DFT results

Within transition-state theory with Eckart tunneling on PBE0-D3(BJ)//ωB97X-D3(BJ), the formation of PtH(CH₃)Cl₂(CO)₂ from PtCl₂(CO)₂ and CH₄ by gas-phase oxidative addition (remark: the same calculation in ωB97M-V missed its lab check on rates; may be far slower at low pressure) is found to have a log10 of the high-pressure-limit rate constant (cm³ molecule⁻¹ s⁻¹) at 100 °C of -42.6, a log10 of the high-pressure-limit rate constant (cm³ molecule⁻¹ s⁻¹) at 200 °C of -36.2, a log10 of the high-pressure-limit rate constant (cm³ molecule⁻¹ s⁻¹) at 300 °C of -32.0 and a log10 of the high-pressure-limit rate constant (cm³ molecule⁻¹ s⁻¹) at 400 °C of -29.0.
Within transition-state theory with Eckart tunneling on PW6B95-D3(BJ)//ωB97X-D3(BJ), the gas-phase ligand exchange via proton transfer MoF₆ + (CH₃)₃CNH₂ → Mo((CH₃)₃CNH)F₅ + HF (remark: the same calculation in ωB97M-V missed its lab check on rates) is found to have a log10 of the high-pressure-limit rate constant (cm³ molecule⁻¹ s⁻¹) at 100 °C of -23.7, a log10 of the high-pressure-limit rate constant (cm³ molecule⁻¹ s⁻¹) at 200 °C of -21.9, a log10 of the high-pressure-limit rate constant (cm³ molecule⁻¹ s⁻¹) at 300 °C of -20.7 and a log10 of the high-pressure-limit rate constant (cm³ molecule⁻¹ s⁻¹) at 400 °C of -19.9.
the gas-phase oxidative addition Rh(C2H4)2(acac) + SiH4 → RhH(C2H4)2(SiH3)(acac) (acac: acetylacetonate) was studied in transition-state theory with Eckart tunneling on ωB97M-V//ωB97X-D3(BJ) (remark: this method missed its lab check on rates; may be far slower at low pressure), where its log10 of the high-pressure-limit rate constant (cm³ molecule⁻¹ s⁻¹) at 100 °C equals -17.7, its log10 of the high-pressure-limit rate constant (cm³ molecule⁻¹ s⁻¹) at 200 °C equals -16.8, its log10 of the high-pressure-limit rate constant (cm³ molecule⁻¹ s⁻¹) at 300 °C equals -16.2 and its log10 of the high-pressure-limit rate constant (cm³ molecule⁻¹ s⁻¹) at 400 °C equals -15.7.
the gas-phase oxidative addition Rh(CH2CHCH2)(CO)2 + HCl → RhH(CH2CHCH2)Cl(CO)2 was studied in transition-state theory with Eckart tunneling on ωB97M-V//ωB97X-D3(BJ) (remark: this method missed its lab check on rates; may be far slower at low pressure), where its log10 of the high-pressure-limit rate constant (cm³ molecule⁻¹ s⁻¹) at 100 °C equals -21.6, its log10 of the high-pressure-limit rate constant (cm³ molecule⁻¹ s⁻¹) at 200 °C equals -19.8, its log10 of the high-pressure-limit rate constant (cm³ molecule⁻¹ s⁻¹) at 300 °C equals -18.6 and its log10 of the high-pressure-limit rate constant (cm³ molecule⁻¹ s⁻¹) at 400 °C equals -17.7.
Within transition-state theory with Eckart tunneling on CCSD(T)//ωB97X-D3(BJ), AlH(CH₃)₂ + SiH₂Cl₂ → Al(CH₃)₂Cl + SiH₃Cl (gas-phase ligand exchange) (remark: not checked against measurements; overstated, as the saddle lies below the reactants) is found to have a log10 of the high-pressure-limit rate constant (cm³ molecule⁻¹ s⁻¹) at 100 °C of -14.9, a log10 of the high-pressure-limit rate constant (cm³ molecule⁻¹ s⁻¹) at 200 °C of -14.8, a log10 of the high-pressure-limit rate constant (cm³ molecule⁻¹ s⁻¹) at 300 °C of -14.8 and a log10 of the high-pressure-limit rate constant (cm³ molecule⁻¹ s⁻¹) at 400 °C of -14.7.
Within transition-state theory with Eckart tunneling on PW6B95-D3(BJ)//ωB97X-D3(BJ), the gas-phase reaction HfCp2Cl2 + SiF(OH)(OSiH3)2 → Hf(OSiF(OSiH3)2)Cp2Cl + HCl (second reactant: a molecular model of a silanol beside a fluoride; surface modeled: silica) (remark: not checked against measurements; overstated, as the saddle lies below the reactants) is found to have a log10 of the high-pressure-limit rate constant (cm³ molecule⁻¹ s⁻¹) at 100 °C of -17.7, a log10 of the high-pressure-limit rate constant (cm³ molecule⁻¹ s⁻¹) at 200 °C of -17.8, a log10 of the high-pressure-limit rate constant (cm³ molecule⁻¹ s⁻¹) at 300 °C of -17.8 and a log10 of the high-pressure-limit rate constant (cm³ molecule⁻¹ s⁻¹) at 400 °C of -17.8.
the gas-phase reaction Ru(C2H5)Cp(CO)2 + B(OH)(OSiH3)2 → Ru(OB(OSiH3)2)Cp(CO)2 + C2H6 (second reactant: a molecular model of boron's hydroxyl; surface modeled: silica) was studied in transition-state theory with Eckart tunneling on PBE0-D3(BJ)//ωB97X-D3(BJ) (remark: not checked against measurements), where its log10 of the high-pressure-limit rate constant (cm³ molecule⁻¹ s⁻¹) at 100 °C equals -37.3, its log10 of the high-pressure-limit rate constant (cm³ molecule⁻¹ s⁻¹) at 200 °C equals -32.8, its log10 of the high-pressure-limit rate constant (cm³ molecule⁻¹ s⁻¹) at 300 °C equals -29.9 and its log10 of the high-pressure-limit rate constant (cm³ molecule⁻¹ s⁻¹) at 400 °C equals -27.8.
the gas-phase ligand exchange MoH2Cp2 + BCl3 → MoHCp2Cl + BHCl2 was studied in transition-state theory with Eckart tunneling on PW6B95-D3(BJ)//ωB97X-D3(BJ) (remark: not checked against measurements), where its log10 of the high-pressure-limit rate constant (cm³ molecule⁻¹ s⁻¹) at 100 °C equals -19.6, its log10 of the high-pressure-limit rate constant (cm³ molecule⁻¹ s⁻¹) at 200 °C equals -18.7, its log10 of the high-pressure-limit rate constant (cm³ molecule⁻¹ s⁻¹) at 300 °C equals -18.1 and its log10 of the high-pressure-limit rate constant (cm³ molecule⁻¹ s⁻¹) at 400 °C equals -17.7.
Within transition-state theory with Eckart tunneling on PBE0-D3(BJ)//ωB97X-D3(BJ), the bimolecular gas-phase abstraction step CF₃ + SiHCl₃ → CHF₃ + SiCl₃ is found to have a log10 of the high-pressure-limit rate constant (cm³ molecule⁻¹ s⁻¹) at 100 °C of -14.5, a log10 of the high-pressure-limit rate constant (cm³ molecule⁻¹ s⁻¹) at 200 °C of -14.3, a log10 of the high-pressure-limit rate constant (cm³ molecule⁻¹ s⁻¹) at 300 °C of -14.2 and a log10 of the high-pressure-limit rate constant (cm³ molecule⁻¹ s⁻¹) at 400 °C of -14.0.
Within transition-state theory with Eckart tunneling on ωB97M-V//ωB97X-D3(BJ), the gas-phase oxidative addition Ir(EtCp) + CH4 → IrH(EtCp)(CH3) (remark: this method missed its lab check on rates; needs a change of spin, so may be far slower; overstated, as the saddle lies below the reactants; may be far slower at low pressure; strong spin-orbit coupling is left out) is found to have a log10(k_∞/cm³ molecule⁻¹ s⁻¹) at 100 °C on the singlet surface of -9.3, a log10(k_∞/cm³ molecule⁻¹ s⁻¹) at 200 °C on the singlet surface of -9.3, a log10(k_∞/cm³ molecule⁻¹ s⁻¹) at 300 °C on the singlet surface of -9.7 and a log10(k_∞/cm³ molecule⁻¹ s⁻¹) at 400 °C on the singlet surface of -10.2.
the gas-phase ligand exchange Mo((CH3)3CN)2(N(CH3)2)2 + Si2H6 → MoH((CH3)3CN)2(N(CH3)2) + CH3N(CH3)SiH2SiH3 was studied in transition-state theory with Eckart tunneling on r²SCAN-D4//ωB97X-D3(BJ) (remark: not checked against measurements), where its log10 of the high-pressure-limit rate constant (cm³ molecule⁻¹ s⁻¹) at 100 °C equals -23.2, its log10 of the high-pressure-limit rate constant (cm³ molecule⁻¹ s⁻¹) at 200 °C equals -21.9, its log10 of the high-pressure-limit rate constant (cm³ molecule⁻¹ s⁻¹) at 300 °C equals -20.9 and its log10 of the high-pressure-limit rate constant (cm³ molecule⁻¹ s⁻¹) at 400 °C equals -20.3.
SiCl₄ + SiH(CH₃)₃ → SiHCl₃ + SiCl(CH₃)₃ (gas-phase ligand exchange) was studied in transition-state theory with Eckart tunneling on ωB97M-V//ωB97X-D3(BJ) (remark: not checked against measurements), where its log10 of the high-pressure-limit rate constant (cm³ molecule⁻¹ s⁻¹) at 100 °C equals -37.7, its log10 of the high-pressure-limit rate constant (cm³ molecule⁻¹ s⁻¹) at 200 °C equals -32.7, its log10 of the high-pressure-limit rate constant (cm³ molecule⁻¹ s⁻¹) at 300 °C equals -29.4 and its log10 of the high-pressure-limit rate constant (cm³ molecule⁻¹ s⁻¹) at 400 °C equals -27.1.
the gas-phase abstraction Ru(C2H5)Cp(CO)2 + NH2 → Ru(C2H4)Cp(CO)2 + NH3 was studied in transition-state theory with Eckart tunneling on r²SCAN-D4//ωB97X-D3(BJ) (remark: not checked against measurements), where its log10 of the high-pressure-limit rate constant (cm³ molecule⁻¹ s⁻¹) at 100 °C equals -13.5, its log10 of the high-pressure-limit rate constant (cm³ molecule⁻¹ s⁻¹) at 200 °C equals -13.5, its log10 of the high-pressure-limit rate constant (cm³ molecule⁻¹ s⁻¹) at 300 °C equals -13.4 and its log10 of the high-pressure-limit rate constant (cm³ molecule⁻¹ s⁻¹) at 400 °C equals -13.4.
the gas-phase proton-transfer reaction SiH₂Cl₂ + N₂H₄ → SiHCl₂NHNH₂ + H₂ was studied in transition-state theory with Eckart tunneling on PBE0-D3(BJ)//ωB97X-D3(BJ) (remark: the same calculation in ωB97M-V missed its lab check on rates), where its log10 of the high-pressure-limit rate constant (cm³ molecule⁻¹ s⁻¹) at 100 °C equals -29.5, its log10 of the high-pressure-limit rate constant (cm³ molecule⁻¹ s⁻¹) at 200 °C equals -26.4, its log10 of the high-pressure-limit rate constant (cm³ molecule⁻¹ s⁻¹) at 300 °C equals -24.3 and its log10 of the high-pressure-limit rate constant (cm³ molecule⁻¹ s⁻¹) at 400 °C equals -22.7.
the gas-phase reaction of Ti(N(CH₃)₂)4 with SiH₄ to form Ti(N(CH₃)₂)3(SiH₃) and HN(CH₃)₂ was studied in transition-state theory with Eckart tunneling on r²SCAN-D4//ωB97X-D3(BJ) (remark: not checked against measurements), where its log10 of the high-pressure-limit rate constant (cm³ molecule⁻¹ s⁻¹) at 100 °C equals -30.3, its log10 of the high-pressure-limit rate constant (cm³ molecule⁻¹ s⁻¹) at 200 °C equals -26.7, its log10 of the high-pressure-limit rate constant (cm³ molecule⁻¹ s⁻¹) at 300 °C equals -24.2 and its log10 of the high-pressure-limit rate constant (cm³ molecule⁻¹ s⁻¹) at 400 °C equals -22.5.
Within transition-state theory with Eckart tunneling on r²SCAN-D4//ωB97X-D3(BJ), the gas-phase reaction RuCp2 + Si(CH3)(OSiH3)3 → Ru(CH3)Cp + Si(OSiH3)3(cyclo[CHCHCHCHCH]) (second reactant: a molecular model of a methyl; surface modeled: a low-k organosilicate) (remark: not checked against measurements; another of the model's groups binds in the highest saddle, which may lie too low; part of the path wasn't followed, so the barrier may be higher) is found to have a log10 of the high-pressure-limit rate constant (cm³ molecule⁻¹ s⁻¹) at 100 °C of -62.3, a log10 of the high-pressure-limit rate constant (cm³ molecule⁻¹ s⁻¹) at 200 °C of -52.6, a log10 of the high-pressure-limit rate constant (cm³ molecule⁻¹ s⁻¹) at 300 °C of -46.2 and a log10 of the high-pressure-limit rate constant (cm³ molecule⁻¹ s⁻¹) at 400 °C of -41.6.
the gas-phase protolysis Rh(MeCp)(chd) + HCl → Rh(chd)Cl + MeCpH (MeCpH: 1-methylcyclopentadiene, chd: 1,3-cyclohexadiene) was studied in transition-state theory with Eckart tunneling on PW6B95-D3(BJ)//ωB97X-D3(BJ) (remark: the same calculation in ωB97M-V missed its lab check on rates), where its log10 of the high-pressure-limit rate constant (cm³ molecule⁻¹ s⁻¹) at 100 °C equals -25.8, its log10 of the high-pressure-limit rate constant (cm³ molecule⁻¹ s⁻¹) at 200 °C equals -23.2, its log10 of the high-pressure-limit rate constant (cm³ molecule⁻¹ s⁻¹) at 300 °C equals -21.5 and its log10 of the high-pressure-limit rate constant (cm³ molecule⁻¹ s⁻¹) at 400 °C equals -20.3.
Within transition-state theory with Eckart tunneling on PW6B95-D3(BJ)//ωB97X-D3(BJ), the gas-phase ligand exchange Ta((CH3)3CN)(N(CH3)2)3 + AlH3 → TaH((CH3)3CN)(N(CH3)2)2 + AlH2(N(CH3)2) (remark: not checked against measurements; in ωB97M-V at 300 °C it's limited by collisions, so only an upper bound; overstated, as the saddle lies below the reactants; the pair may be trapped as a complex) is found to have a log10 of the high-pressure-limit rate constant (cm³ molecule⁻¹ s⁻¹) at 100 °C of -9.4, a log10 of the high-pressure-limit rate constant (cm³ molecule⁻¹ s⁻¹) at 200 °C of -9.3, a log10 of the high-pressure-limit rate constant (cm³ molecule⁻¹ s⁻¹) at 300 °C of -9.3 and a log10 of the high-pressure-limit rate constant (cm³ molecule⁻¹ s⁻¹) at 400 °C of -9.3.
the gas-phase reaction HF + Si(NH2)(OSiH3)3 → NH3 + SiF(OSiH3)3 (second reactant: a molecular model of an amino group on oxide; surface modeled: silicon oxynitride) was studied in transition-state theory with Eckart tunneling on ωB97M-V//ωB97X-D3(BJ) (remark: not checked against measurements; overstated, as the saddle lies below the reactants), where its log10 of the high-pressure-limit rate constant (cm³ molecule⁻¹ s⁻¹) at 100 °C equals -16.3, its log10 of the high-pressure-limit rate constant (cm³ molecule⁻¹ s⁻¹) at 200 °C equals -16.0, its log10 of the high-pressure-limit rate constant (cm³ molecule⁻¹ s⁻¹) at 300 °C equals -15.7 and its log10 of the high-pressure-limit rate constant (cm³ molecule⁻¹ s⁻¹) at 400 °C equals -15.5.
Within transition-state theory with Eckart tunneling on PW6B95-D3(BJ)//ωB97X-D3(BJ), the formation of Ga(C₂H₄)(C₂H₅)₂ and H₂ from Ga(C₂H₅)₃ and a free H atom via gas-phase abstraction is found to have a log10 of the high-pressure-limit rate constant (cm³ molecule⁻¹ s⁻¹) at 100 °C of -12.2, a log10 of the high-pressure-limit rate constant (cm³ molecule⁻¹ s⁻¹) at 200 °C of -11.9, a log10 of the high-pressure-limit rate constant (cm³ molecule⁻¹ s⁻¹) at 300 °C of -11.7 and a log10 of the high-pressure-limit rate constant (cm³ molecule⁻¹ s⁻¹) at 400 °C of -11.5.
the gas-phase reaction Al(CH3)3 + cyclo[CH2SiH2CH2SiH2] → Al(CH2SiH2CH2SiH2CH3)(CH3)2 (second reactant: a molecular model of a carbosilane ring of two Si; surface modeled: a low-k organosilicate) was studied in transition-state theory with Eckart tunneling on CCSD(T)//ωB97X-D3(BJ) (remark: not checked against measurements), where its log10 of the high-pressure-limit rate constant (cm³ molecule⁻¹ s⁻¹) at 100 °C equals -29.6, its log10 of the high-pressure-limit rate constant (cm³ molecule⁻¹ s⁻¹) at 200 °C equals -26.5, its log10 of the high-pressure-limit rate constant (cm³ molecule⁻¹ s⁻¹) at 300 °C equals -24.5 and its log10 of the high-pressure-limit rate constant (cm³ molecule⁻¹ s⁻¹) at 400 °C equals -23.0.
Within transition-state theory with Eckart tunneling on ωB97M-V//ωB97X-D3(BJ), the gas-phase reaction Ru(cyclo[CHCHCHCHN])(EtCp) + Si(NH2)4 → Ru(EtCp)(NH2) + Si(NH2)3(cyclo[NCHCHCHCH]) (second reactant: a molecular model of an amino group; surface modeled: silicon nitride) (remark: not checked against measurements; in ωB97M-V at 300 °C it's limited by the products' separation, so only an upper bound) is found to have a log10 of the high-pressure-limit rate constant (cm³ molecule⁻¹ s⁻¹) at 100 °C of -35.2, a log10 of the high-pressure-limit rate constant (cm³ molecule⁻¹ s⁻¹) at 200 °C of -29.4, a log10 of the high-pressure-limit rate constant (cm³ molecule⁻¹ s⁻¹) at 300 °C of -25.7 and a log10 of the high-pressure-limit rate constant (cm³ molecule⁻¹ s⁻¹) at 400 °C of -23.5.
Within transition-state theory with Eckart tunneling on PW6B95-D3(BJ)//ωB97X-D3(BJ), SiH(CH₃)₃ + AlCl₃ → SiHCl(CH₃)₂ + Al(CH₃)Cl₂ (gas-phase ligand exchange) (remark: not checked against measurements) is found to have a log10 of the high-pressure-limit rate constant (cm³ molecule⁻¹ s⁻¹) at 100 °C of -28.7, a log10 of the high-pressure-limit rate constant (cm³ molecule⁻¹ s⁻¹) at 200 °C of -25.7, a log10 of the high-pressure-limit rate constant (cm³ molecule⁻¹ s⁻¹) at 300 °C of -23.8 and a log10 of the high-pressure-limit rate constant (cm³ molecule⁻¹ s⁻¹) at 400 °C of -22.4.
the gas-phase proton-transfer reaction IrF₆ + HCOOH → Ir(HCOO)F₅ + HF was studied in transition-state theory with Eckart tunneling on ωB97M-V//ωB97X-D3(BJ) (remark: this method missed its lab check on rates; strong spin-orbit coupling is left out), where its log10 of the high-pressure-limit rate constant (cm³ molecule⁻¹ s⁻¹) at 100 °C equals -28.8, its log10 of the high-pressure-limit rate constant (cm³ molecule⁻¹ s⁻¹) at 200 °C equals -25.2, its log10 of the high-pressure-limit rate constant (cm³ molecule⁻¹ s⁻¹) at 300 °C equals -22.9 and its log10 of the high-pressure-limit rate constant (cm³ molecule⁻¹ s⁻¹) at 400 °C equals -21.2.